Simulation summary

Formula  Space group  Case  Method  Density of states within about 0.4 eV of the Fermi energy [states/eV per atom]
ZrTiN2  R-3m  neutral Ti-on-Zr antisite, 28-atom cell  PBE  0.409
tin ditelluride  -  free-standing 2D crystal  PBE  0.489
orthorhombic platinum monogermanide  -  (010) facet, d_slab = 5.6 Å  PBE  0.492
CuSn3O4  Pmm2  neutral oxygen vacancy (next to 2 Cu and 2 Sn), supercell of 32 atoms  PBE+D3(BJ)  0.168